Simulation summary

| crystal | symmetry | functional | volume per atom [A^3/atom] |
|---|---|---|---|
| rhombohedral Hf4Zr3Ti3Rh2 | R-3m | SOGGA | 19 |
| orthorhombic HfMoSi | Pnma | GGA-PBEsol | 16 |
| monoclinic La4Br5Cl | C2/m | r²SCAN | 32 |
| Nb6Ni7 | R-3m | SevenNet-0 (machine-learned potential) | 14 |